* Ru2HfGe in Fm-3m: hybrid DFT (HSE06) magnetization M 0.00 μB/atom
* Rb2Sc6Te9 in P63/mcm: r2SCAN+rVV10 ΔEf -1.44 eV atom⁻¹
* Sc7V9O24 in P1: r2SCAN+U (remark: the magnetic order is undecided) site magnetic moment (max.) 1.57 μB, magnetic polarization J 0.47 T, magnetic energy difference ΔE = E_other − EFM (lowest-energy other order) 0.0 meV per magnetic atom
* LaPd2Ga2 in I4/mmm, (001) surface: the study of adsorption in HSE06 (starting from r2SCAN's structures) ΔE_H* (HSE06) -0.44 eV, ΔE_ads(CO) at the HSE06 level -1.36 eV, difference in adsorption energy (H minus CO) at the HSE06 level 0.92 eV
* Mo13Sb2 in I4/mmm: DFT (r2SCAN) V/N 17.1 Å³/atom
* HgGeSe(10-1) surface in P21/m: r2SCAN+rVV10 WF 4.38 eV
* RbKSeO3 in P-3m1, N dopant on an O site (N_O): DFT (r2SCAN) Huang–Rhys parameter S of the defect center 13.4, room-temperature linewidth of the acceptor emission band 0.54 eV
* ZrRhGe(101) surface in Pnma: DFT (r2SCAN) surface energy per unit area 1.84 J m⁻²